HSE06 gives Be3ZnSe4 (space group Pm) a complexity factor of the holes in HSE06 of 1.1, a hole mass in HSE06, in the lightest direction of 0.29 mₑ, a hole mass in HSE06, in the heaviest direction of 1.28 mₑ, a least vertical distance from the holes' band to the next, near its edge, in HSE06 of 0.13 eV, an assured complexity factor of the holes in HSE06 of 1.1 and an assured density-of-states mass of the holes in HSE06 of 0.59 mₑ.